Computed values

crystal	symmetry	case	theory	remark	me* [m_0]
LiLu4InS8	F-43m	-	LAK	-	0.32
In₂GaAlO₆	P-6m2	-	PBE	-	0.22
Cs₄BiNbCl₁₂	R-3m	-	PBE	doubtful	5.09
Pb2TiSnO6	Amm2	+2.25% shear strain between [001] and [010]	PBEsol+U	-	0.42
GeHf₂O₆	C2	-	PBEsol	-	0.63
MgSnO₃	Pnma	-	GLLB-SC	-	0.36
BN	-	sheet	PBEsol	-	0.93
Sn2Pt2S7Se	P3m1	-	GLLB-SC	-	0.39
Cs₃RbLi₂In₂I₁₂	R3m	-	r2SCAN	-	0.48
Cs2NaYCl6	P4/mmm	at 8 GPa	PBEsol	-	0.90
K₂CuAs	Cmcm	-	PBE	-	0.27
Al₃PAs₂	Cmc2₁	+3% uniaxial strain along [010]	PBEsol+D3	-	0.31
KLaSn₂O₆	P4/mmm	+2% uniaxial strain along [001]	PBEsol	-	0.20
Dion–Jacobson layered perovskite CsLaNb₂O₇	-	+2% uniaxial strain along [100], other dimensions held	PBE	-	0.52
SbFeO₃	P4mm	-	vdW-DF-cx	-	2.95
Sn₂GeSi₃N₈	Pm	+1.5% biaxial strain in the (001) plane	PBEsol	-	0.31